DFT results

* monoclinic La2PtSi2 (C2/m), neutral H interstitial, 30-atom cell: r2SCAN+SOC (remark: doubtful: the average over energy may be far from the value at the Fermi level itself, and can even change the other way) DOS near E_F (about ±0.4 eV) 0.526 states/eV per atom
* rhombohedral CoPt4 (R-3m): r2SCAN meta-GGA formation enthalpy -0.1 eV/atom
* tetragonal WRu4Al3 (I4/mmm): r2SCAN+SOC DOS near E_F (about ±0.4 eV) 0.344 states/eV per atom
* rock-salt CaO (Fm-3m), Te substituting for Ca, 1 in 16: TASK (remark: doubtful: the run may have ended in a false, metastable or unconverged electronic or spin state) M_tot per cell 2 μ_B, largest on-site spin moment 0.813 μ_B
* tetragonal Rb2TiBr2Cl4 (I4/mmm): DD-r2SCANH calculated VBM–CBM gap 4.5 eV
* tetragonal K2TiNbO6 (P4mm), neutral K-site vacancy (site 1 of 2), 30-atom cell: r2SCAN+D3(BJ)-ATM DOS near E_F (about ±0.4 eV) 0.340 states/eV per atom, spin polarization near E_F -77.87 %, M_tot per cell 3.977 μ_B, largest on-site spin moment 0.549 μ_B
* cubic BaScO3 (Pm-3m), In on the Sc site, 1 in 8: r2SCAN+SOC (remark: doubtful: it includes the strain energy of another functional's geometry) substitution energy E_sub 5.2 eV
* trigonal Cd2ZnSe3 (P3m1), Ag on the Cd site (site 2 of 2), 1 in 8: r2SCAN meta-GGA substitution energy E_sub 1.9 eV
* SnPbSeTe (C2): r2SCAN meta-GGA mean separation ⟨d⟩ between lead and its 6 closest neighbors 3.193 Å, mean separation ⟨d⟩ between tin and its 6 closest neighbors 3.168 Å
* orthorhombic YIrZn (Cmcm), (100) face, 8.3 Å film: HSE06 hybrid DFT calculated VBM–CBM gap 0.0 eV
* tetragonal SrRuCoAs2 (I-4m2), Ba on the Sr site, 1 in 5: DFT (PBEsol) DOS near E_F (about ±0.4 eV) 0.480 states/eV per atom
* tetragonal Ti2Rh (I4/mmm), Sb on the Ti site, 5.56% Sb: r2SCAN meta-GGA DOS near E_F (about ±0.4 eV) 0.596 states/eV per atom